DFT results

[PBEsol on HSE06 geometries] C (Fd-3m), Al on C's site next to interstitial C, charge 0, spin 1/2, about C1 symmetry, nucleus: C with 4 C at 1.50 to 1.56 Å, 2.18 Å from the atom with the most spin: A_iso(¹³C) = 43.3 MHz, dipolar part of the ¹³C hyperfine interaction, (A∥ − A_iso)/2 = 4.01 MHz, integrated spin magnetization in the atom's Voronoi volume = 0.035 electrons
[PBEsol on HSE06 geometries] 4H-SiC, complex formed by P at the Si position and Mg at the Si position (P_Si–Mg_Si), 4H polytype, charge +1, spin 1, on the quasi-cubic site of Si and the quasi-cubic site of Si, about C1 symmetry, nucleus: C with 3 Si at 1.85 to 1.87 Å and 1 Mg at 2.14 Å, 3.5 Å from the atom with the most spin: A_iso(¹³C) = 10.2 MHz, dipolar part of the ¹³C hyperfine interaction, (A∥ − A_iso)/2 = 14.7 MHz, integrated spin magnetization in the atom's Voronoi volume = 0.327 electrons